Computed values

At the PET-OMat-S (machine-learned potential) level, V3Mn2Al2 in R-3m shows a volume of 13.0 Å³ per atom.
According to LDA, Zr3Ti3CoS2 in P-62m has a volume of 15.3 Å³ per atom.
At the r2SCAN+SOC level, Ba4Ru4AsP3 in I4mm shows a volume of 27.9 Å³ per atom.
At the r2SCAN level, Hf5MoRu4 in P4/mmm shows a volume of 17.1 Å³ per atom.
At the r2SCAN level, RuCu in P-6m2 shows a volume of 12.9 Å³ per atom.
According to r2SCAN, Pb2HgF6 in Immm has a volume of 16.2 Å³ per atom.
At the BEEF-vdW level, NbCu2Al in P4/mmm shows a volume of 14.3 Å³ per atom.
At the PET-MAD-S 1.6 (machine-learned potential) level, Mg2La2ZnCdIn2 in P-4m2 shows a volume of 24.8 Å³ per atom.
At the r2SCAN level, Pt5Pd3 in P4/mmm shows a volume of 15.1 Å³ per atom.
According to r2SCAN+rVV10, CsI2F in P4/mmm has a volume of 37.1 Å³ per atom.
According to r2SCAN, Mg2ZrTiO6 in R3 has a volume of 10.8 Å³ per atom.
According to HSE06, Sc8P4SeS3 in Fmm2 has a volume of 18.4 Å³ per atom.
According to LDA, Ca2GeTe3 in Immm has a volume of 28.9 Å³ per atom.
At the PBEsol level, Fe2CuGa3 in P4/mmm shows a volume of 12.3 Å³ per atom.
According to LDA, MoWMnAl in F-43m (remark: doubtful) has a volume of 13.6 Å³ per atom.
According to EAM (force field), PtPd4 in I4/m has a volume of 14.6 Å³ per atom.